Calculated properties

| crystal | symmetry | case | method | result |
|---|---|---|---|---|
| GePtZr | F-43m | substitutional Ta on the Zr site, substitution level 1/8 | DFT-PBEsol | substitution energy E_sub 2.3 eV |
| BaFLiTe | P4/nmm | (100) facet, 4.5 Å thin film | DFT-PBEsol | computed direct gap E_g,dir 2.214 eV |